CuAgO [Cmcm] | DFT-r2SCAN | volume: 13.7 Å³/atom